compound	case	theory	remark	result
cubic BN (F-43m) with O on 1.56% of the N sites (1.3×10²¹ cm⁻³)	periodic array of neutral dopants, at the undoped r2SCAN lattice, no spin-orbit coupling	LAK on r²SCAN geometries	the same calculation in HSE06 missed its lab check	optical effective mass of the undoped host in the rigid-band approximation at the same electron concentration 0.426 m_0; unscreened intraband plasma energy ħω_p of the dopant-free host with the Fermi level rigidly shifted to the same electron density 2.07 eV
Si-substituted InAlP2 (P-4m2, 12.5% of the Al sublattice, dopant concentration 1.4×10²¹ cm⁻³)	ordered alloy supercell, periodic charge-neutral doping, pristine r2SCAN lattice constants, SOC not included	TASK on r²SCAN geometries	the same calculation in HSE06 missed its lab check	optical effective mass of the undoped host in the rigid-band approximation at the same electron concentration 0.455 m_0; unscreened intraband plasma energy ħω_p of the dopant-free host with the Fermi level rigidly shifted to the same electron density 2.03 eV
Cd-doped InAlP2 (P-4m2, 3.12% of In sites substituted, 3.4×10²⁰ cm⁻³)	ordered alloy supercell, periodic charge-neutral doping, pristine r2SCAN lattice constants, SOC not included	DFT-r2SCAN	the same calculation in HSE06 missed its lab check	plasma effective mass of holes (undoped host, rigid bands, same carrier density) 0.589 m_0; unscreened free-carrier plasma energy from rigid emptying of the undoped host's valence bands to the same hole concentration 0.893 eV
InAlP2 (P-4m2) with Si on 12.5% of the In sites (1.4×10²¹ cm⁻³)	ordered alloy, periodic array of neutral dopants, at the undoped r2SCAN lattice, no spin-orbit coupling	DFT-r2SCAN	the same calculation in HSE06 missed its lab check; the sampled k-points may miss some valleys	electron effective mass from the plasma frequency (undoped host in jellium, same n) 0.445 m_0; bare plasma frequency ωp of the dopant-free host with equally many electrons in jellium 2.05 eV